DFT results

Q: What does PBEsol+DMFT give for Mn2HfTeO8 (Cmmm)?
A: The highest long-lived on-site d-electron moment in the paramagnetic (PM) phase is 3.056 μ_B and the highest instantaneous on-site magnetic moment of the d electrons is 3.240 μ_B.